formula; case; method; remark; result
amorphous In-Ga-Zn oxide (In:Ga:Zn = 3:1:1); "O atom (bonded to 4 In; 3.72 Å from the defect) at interstitial H (charge -1; as a hydroxyl; nearest metals In at 2.7 Å, In at 2.7 Å, In at 3.0 Å, In at 3.3 Å and In at 3.5 Å)"; LAK on r²SCAN geometries; "such values missed their lab check; a learned potential made the glass; it may ionize in a larger cell; metals trap two of the electrons, and in HSE06 such forms are almost never as stable as charge +1"; quadrupole coupling C_Q of ¹⁷O 2.73 MHz
H interstitial close to the Si(001)/Si4O5N2 interface; 1.9 Å inside a-Si4O5N2 from interface 2, coordinated by 1 N (q = +1) or 1 Si (q = -1); HISS; "one site in one model; its depth differs with its charge; the same calculation in HSE06 missed its lab check"; effective correlation energy U (charge 0) -0.48 eV